Simulation summary

When BaTa2O6 (tetragonal, P4/mbm) is measured, the band gap is 3.8 eV. With MS2, we obtain for BaTa2O6 (P-31m) a theoretical minimum vertical band gap of 4.724 eV.
Calculations on tetragonal Ni2HfSi2 (I4/mmm) (at the lattice parameters of TiNi2Si2) with HSE06 yield a theoretical E_gap of 0.00 eV.